DFT results

| Formula | Case | Method | Remark | Log10 of the desorption rate constant in s⁻¹ (200 °C) | Log10 of the desorption rate constant in s⁻¹ (300 °C) | Log10 of the desorption rate constant in s⁻¹ (400 °C) |
|---|---|---|---|---|---|---|
| Al(hfac)I2 adsorbed on Al/Cu-terminated η2-CuAl(001) (axes b < c < a) | hfac: hexafluoroacetylacetonate | detailed balance with unit sticking on rev-vdW-DF2 | this method missed its lab check on binding energies | -11.8 | -6.4 | -2.6 |